DFT results

Q: What does r2SCAN give for a Zn<sub>Ga</sub> center in GaAuSc in #189 (11.1% Zn-doped)?
A: The density of states within about 0.4 eV of the Fermi level is 0.315 states/eV per atom.

Task: estimate the HSE06 result for a (101) film of ScY<sub>3</sub>Mg<sub>2</sub> (t<sub>film</sub> ≈ 14 Å, surface ∥ parent {301}_tet, Ca replacing the outermost Mg).
Answer: calculated band gap 0.00 eV

Task: estimate the r2SCAN result for an In<sub>Zn</sub> center (site 1 of 2) in GaZn<sub>2</sub>Ag in #160 (25% In-doped).
Answer: lattice constant a 2.999 Å, lattice constant c 26.68 Å, mean distance from the doped site to its 12 nearest neighbours 3.050 Å and change in volume per atom 9.377 %

Task: estimate the vdW-DF3-opt1 result for a Cl<sub>Se</sub> center (site 2 of 2) in Pt<sub>3</sub>Se<sub>4</sub> in #166 (1-in-16 replacement).
Answer: substitution energy 0.00 eV

Q: What does PBEsol+DMFT give for a neutral Ta-on-Mo antisite in TaNb6MoC4 in P3m1 (48-atom cell)?
A: The largest lasting moment of a d shell in the paramagnet is 0.093 μB and the largest instantaneous moment of a d shell is 1.746 μB.

Task: estimate the PBEsol result for a neutral Ni<sub>Se</sub> center in a sheet of Ni<sub>5</sub>SiSe<sub>2</sub> (32-atom cell, chemical potentials of the pure elements).
Answer: formation energy 3.22 eV

Task: estimate the r²SCAN+D3(BJ)-ATM+SOC result for a sheet of ordered InSe<sub>0.5</sub>S<sub>0.5</sub> in #31 (1 ML).
Answer: ionization potential 6.39 eV

Task: estimate the PBEsol result for ordered Zr<sub>0.5</sub>Ti<sub>1.5</sub>N in #38 (remark: without LO-TO splitting).
Answer: highest zone-center phonon 620 cm-1

Task: estimate the r²SCAN+D3(BJ) result for a neutral Se vacancy (site 3 of 3) in Mo4S5Se3 in P3m1 (36-atom cell).
Answer: largest shift of a host atom 0.044 Å

Task: estimate the r2SCAN result for a Ge<sub>Al</sub> center in AlFeRu<sub>2</sub> in #123 (1-in-8 replacement).
Answer: density of states within about 0.4 eV of the Fermi level 0.584 states/eV per atom, spin polarisation near the Fermi level 17.55 %, net spin moment of the cell 25.49 μB and largest spin moment on one atom 2.928 μB

Task: estimate the r2SCAN result for Pd8Ni3Pt in P1.
Answer: magnetic moment 0.49 μB/atom

Task: estimate the vdW-DF-C09 result for an As<sub>Se</sub> center (site 5 of 5) in ZrHf<sub>4</sub>S<sub>5</sub>Se<sub>5</sub> in #8 (1-in-10 replacement).
Answer: calculated widest gap near the Fermi level 0.377 eV and calculated gap between filled and empty levels 0.000 eV

Q: What does LDA give for Hf2Pt2S3Se5 in Cm?
A: The calculated band gap is 0.37 eV.

Task: estimate the r2SCAN result for a neutral V<sub>Sn</sub> center (site 3 of 3) in Sn<sub>4</sub>Zn<sub>3</sub>AgBa<sub>2</sub> in #115 (30 atoms per supercell).
Answer: density of states within about 0.4 eV of the Fermi level 0.373 states/eV per atom

Q: What does rMS-RPBEl give for a neutral V<sub>Al</sub> center in strontium aluminum niobate (Sr<sub>2</sub>AlNbO<sub>6</sub>) in #87 (40-atom cell, chemical potentials of the pure elements) (remark: doubtful: it includes the strain energy of another functional's geometry)?
A: The formation energy is 12.35 eV.

Q: What does PBEsol give for a (11-20) slab of Zn<sub>2</sub>CdMg<sub>2</sub>Se<sub>5</sub> in #160 (8.2 Å thick)?
A: The ionization potential is 5.85 eV.